DFT results

[r²SCAN] Rh₂Si (Pnma, no. 62), rhodium–silicon divacancy (remark: not checked against measurements): binding energy of the complex (isolated defects minus complex) for Si vacancy and Rh vacancy = 0.12 eV
[rev-vdW-DF2] Hf_W + H adatom pair in a suspended 2H-WSe₂ monolayer (remark: the same atoms are lower as another defect; not checked against measurements): binding energy of the complex (isolated defects minus complex) for neutral defects = 1.49 eV
[rev-vdW-DF2] Ta_Mo + H adatom pair in a suspended 2H-MoSe₂ monolayer (remark: the same atoms are lower as another defect; not checked against measurements): binding energy of the complex (isolated defects minus complex) for neutral defects = 1.25 eV
[r²SCAN] RhAl (Pm3̄m, no. 221), Al_Rh-V_Rh pair (remark: not checked against measurements): binding energy of the complex (isolated defects minus complex) for Rh vacancy and Al on Rh's site = 0.17 eV
[r2SCAN+rVV10] (Nb_MoV_S) pair in suspended monolayer 2H-MoS₂ (remark: not checked against measurements): binding energy of the complex (isolated defects minus complex) for neutral defects = 0.19 eV
[r2SCAN+rVV10] (Fe_WV_S) pair in suspended monolayer 2H-WS₂ (remark: not checked against measurements): binding energy of the complex (isolated defects minus complex) for neutral defects = 1.29 eV
[GGA-PBEsol] RuSi (Pm3̄m, no. 221), ruthenium–silicon divacancy (remark: not checked against measurements): binding energy of the complex (isolated defects minus complex) for Si vacancy and Ru vacancy = -0.23 eV
[GGA-PBEsol] Al₅W (P6₃22, no. 182), Al_W-V_W pair (remark: not checked against measurements; its lowest form is Al vacancy plus 2 × Al on W's site): binding energy of the complex (isolated defects minus complex) for Al vacancy and 2 × Al on W's site = 1.11 eV
[r²SCAN] Al₃Sc (Pm3̄m, no. 221), Sc_Al-V_Al pair (remark: not checked against measurements): binding energy of the complex (isolated defects minus complex) for Al vacancy and Sc on Al's site = 0.05 eV
[RPBE] Pt₂Si (I4/mmm, no. 139), Si_Pt-V_Pt pair (remark: not checked against measurements): binding energy of the complex (isolated defects minus complex) for Pt vacancy and Si on Pt's site = 0.40 eV
[rev-vdW-DF2] vacancy of In beside a vacancy of Se in free-standing monolayer InSe (remark: not checked against measurements): binding energy of the complex (isolated defects minus complex) for neutral defects = 0.99 eV
[GGA-PBEsol] AuAl (P21/m), Al on Au's site paired with one Au vacancy, cell with β = 92° (remark: not checked against measurements): binding energy of the complex (isolated defects minus complex) for Au vacancy and Al on Au's site = 0.15 eV
[rev-vdW-DF2] Zr on Mo's site beside a vacancy of Te in free-standing monolayer 2H-MoTe2 (remark: not checked against measurements): binding energy of the complex (isolated defects minus complex) for neutral defects = 0.27 eV
[RPBE] Al₃Ir (P6₃/mmc, no. 194), aluminum–iridium divacancy (remark: not checked against measurements; the crystal distorts easily, so it may depend on the cell; may not be converged with the cell's size): binding energy of the complex (isolated defects minus complex) for Al vacancy and Ir vacancy = 0.48 eV
[r²SCAN] Ni2Si (Pnma), Ni on Si's site paired with one Si vacancy (remark: not checked against measurements; uses lower magnetic states in which it wasn't relaxed): binding energy of the complex (isolated defects minus complex) for Si vacancy and Ni on Si's site = -0.03 eV
[r²SCAN] Mo₅Si₃ (I4/mcm, no. 140), molybdenum–silicon divacancy (remark: not checked against measurements): binding energy of the complex (isolated defects minus complex) for Si vacancy and Mo vacancy = -0.01 eV